First-principles data

CH3C(CH2)CH3 adsorbed on the silicon-terminated (112) face of tetragonal WSi2 already carrying 14.5 silicon adatoms per square nanometer, 1.24 nm² cell
functional: rev-vdW-DF2
remark: this method missed its lab check on clean surfaces; the surface itself rearranges; an adsorbed state may be short-lived; the search may have missed a lower arrangement of the layer
ΔE_ads (negative for stable adsorption): -2.02 eV
adsorption energy difference from the bare surface (positive if weaker): -0.76 eV

N2H4/Ir(100)
functional: optB88-vdW//rev-vdW-DF2
remark: the same calculation in rev-vdW-DF2 missed its lab check
ΔE_ads (negative for stable adsorption): -1.90 eV
formation energy w.r.t. NH3(g) + H2(g): -0.02 eV

TaCl5 on hydroxylated β-phase Ga2O3(010), 5.8 terminal and 5.8 bridging OH per nm², coverage 0.73 per nm², intact
functional: ωB97M-V//r2SCAN+rVV10
remark: not checked against measurements; a bond of the surface opens
binding energy to the surface (negative if bound): -2.33 eV

(CH3)2NNH2 on Ru(0001) with 5.9 preadsorbed CH3 per nm², 1.02 nm² cell
functional: r2SCAN+rVV10//rev-vdW-DF2
remark: the same calculation in rev-vdW-DF2 missed its lab check on clean surfaces
ΔE_ads (negative for stable adsorption): -1.03 eV
adsorption energy difference from the bare surface (positive if weaker): 1.03 eV

N2H4 adsorbate on a bare hexagonal La2O3(0001) slab, coverage 0.83 per nm², intact
functional: ωB97M-V//r2SCAN+rVV10
binding energy to the surface (negative if bound): -0.86 eV

SiH3(NiPr2) adsorbed on bare rutile SnO2(110), coverage 0.78 per nm², intact
functional: rev-vdW-DF2//r2SCAN+rVV10
remark: not checked against measurements; depends on the slab's thickness; at best metastable, as a reacted form is lower in r2SCAN+rVV10
binding energy to the surface (negative if bound): -1.25 eV

atomic chlorine on the Si-terminated (011) surface of PtSi (lattice axes b < a < c), precovered with 3.8 CH2CHCH2 per nm², 1.58 nm² cell
functional: rev-vdW-DF2
remark: this method missed its lab check on clean surfaces
ΔE_ads (negative for stable adsorption): -3.59 eV
adsorption energy difference from the bare surface (positive if weaker): 0.23 eV

AlH(CH3)2 adsorbed on the mixed aluminum/nickel-terminated (110) face of NiAl already covered with 7.5 CH3 species per square nanometer, 0.94 nm² cell
functional: r2SCAN+rVV10//rev-vdW-DF2
remark: the same calculation in rev-vdW-DF2 missed its lab check on clean surfaces; the layer rearranges into a lower form than its reference; an adsorbed state may be short-lived
ΔE_ads (negative for stable adsorption): -1.41 eV
adsorption energy difference from the bare surface (positive if weaker): 0.68 eV

NH2 adsorbed on bare rutile GeO2(110), coverage 0.93 per nm², intact
functional: HSE06-D3//r2SCAN+rVV10
remark: not checked against measurements; depends on the slab's thickness
binding energy to the surface (negative if bound): -1.61 eV

SiH3Cl adsorbed on the silicon-terminated (112) face of tetragonal MoSi2 already covered with 5.6 iodine atoms per square nanometer, 1.24 nm² cell
functional: r2SCAN+rVV10//rev-vdW-DF2
remark: the same calculation in rev-vdW-DF2 missed its lab check on clean surfaces; the surface itself rearranges
ΔE_ads (negative for stable adsorption): -0.22 eV
adsorption energy difference from the bare surface (positive if weaker): 0.13 eV

CO adsorbate on a clean TiO2(001) substrate (anatase phase), coverage 0.78 per nm², intact
functional: r2SCAN+rVV10
remark: the real surface's reconstruction is left out; the surface is metastable, as it has a lower form; a bond of the surface opens
binding energy to the surface (negative if bound): -1.55 eV

MeOH adsorbed on GaN(10-10), with one NH2 on each top Ga and one H on each top N, coverage 1.01 per nm², intact
functional: rev-vdW-DF2//r2SCAN+rVV10
remark: not checked against measurements
binding energy to the surface (negative if bound): -0.60 eV

Al(N(CH3)2)2I* on D0₂₃-ZrAl3(110) (Al-terminated)
functional: RPBE//rev-vdW-DF2
remark: the same calculation in rev-vdW-DF2 missed its lab check; some starts fell apart, so it may be short-lived
ΔE_ads (negative for stable adsorption): -1.51 eV
formation energy referenced to solid Al and gas-phase CH4, NH3, HI and H2: 1.79 eV

CF2 adsorbed on α-cristobalite SiO2(101) with 4.9 OCH3 per nm², coverage 0.61 per nm², intact
functional: r2SCAN+rVV10
remark: not checked against measurements; distant slab atoms move, so it may depend on the cell's size; at best metastable, as a reacted form is lower in r2SCAN+rVV10
binding energy to the surface (negative if bound): -0.25 eV

MoCp(CO)2(NO) adsorbed on Mo(110) precovered with 9.1 CO per nm², 1.75 nm² cell
functional: r2SCAN+rVV10//rev-vdW-DF2
remark: the same calculation in rev-vdW-DF2 missed its lab check on clean surfaces; an adsorbed state may be short-lived
ΔE_ads (negative for stable adsorption): -5.61 eV

SiMe3Cl adsorbed on Ge(111), with one H on each top Ge atom, coverage 0.80 per nm², intact
functional: rev-vdW-DF2//r2SCAN+rVV10
remark: not checked against measurements
binding energy to the surface (negative if bound): -0.27 eV

Si(OEt)4 adsorbed on a free monolayer of MoS2, with one top S in 16 missing, coverage 0.72 per nm², intact
functional: HSE06-D3//r2SCAN+rVV10
remark: not checked against measurements
binding energy to the surface (negative if bound): -1.06 eV

Ti(N(CH3)2)4 adsorbed on Si-terminated C54-TiSi2(111) precovered with 7.7 CH3 per nm², 1.82 nm² cell
functional: rev-vdW-DF2
remark: this method missed its lab check on clean surfaces; the surface itself rearranges
ΔE_ads (negative for stable adsorption): -0.56 eV

SiMe2Cl2 adsorbed on bare monoclinic ZrO2(-111), coverage 0.75 per nm², intact
functional: ωB97M-V//r2SCAN+rVV10
remark: not checked against measurements; at best metastable, as a reacted form is lower in r2SCAN+rVV10
binding energy to the surface (negative if bound): -0.95 eV

H2O adsorbed on Al/Ru-terminated RuAl(110)
functional: RPBE//rev-vdW-DF2
remark: the same calculation in rev-vdW-DF2 missed its lab check
ΔE_ads (negative for stable adsorption): -0.18 eV

aniline adsorbed on bare amorphous Al2O3, coverage 0.90 per nm², intact
functional: ωB97M-V//r2SCAN+rVV10
remark: not checked against measurements; one small patch, and a learned potential made the glass
binding energy to the surface (negative if bound): -1.88 eV

Hf(NMe2)4 adsorbed on InP(100)-(2×2), ending in P dimers with one H each, coverage 0.72 per nm², intact
functional: HSE06-D3//r2SCAN+rVV10
remark: not checked against measurements
binding energy to the surface (negative if bound): -1.22 eV

amorphous HfO2 with 6.7 F per nm², with adsorbed XeF2, coverage 0.84 per nm², intact
functional: ωB97M-V//r2SCAN+rVV10
remark: not checked against measurements; one small patch, and a learned potential made the glass; the surface is metastable, as it has a lower form; at best metastable, as a reacted form is lower in r2SCAN+rVV10
binding energy to the surface (negative if bound): -1.15 eV

CHCCHCHCHO adsorbed on Pt(111)
functional: r2SCAN+rVV10//rev-vdW-DF2
remark: the same calculation in rev-vdW-DF2 missed its lab check
ΔE_ads (negative for stable adsorption): -3.98 eV
E_form (ref. CH4(g), H2O(g), H2(g)): 6.16 eV